The point defect Al(Si) in B20 NiSi (1 in every 16 substituted) was studied in r²SCAN+rVV10, where its ΔE_sub equals -1.1 eV.
Zn substituting for Al in MnAl12 (Im-3) (1 in 24) was studied in r2SCAN, where its ΔE_sub equals 0.2 eV.
N substituting for O in Nb2O2F3 (C2/c) (1 in 8) was studied in PBEsol, where its ΔE_sub equals 2.4 eV.
Ir substituting for Pt (next to 6 Al, 2 Ni and 4 Pt) in Pt3NiAl2 (C2/m) (1 in 18) was studied in r2SCAN, where its ΔE_sub equals 0.5 eV.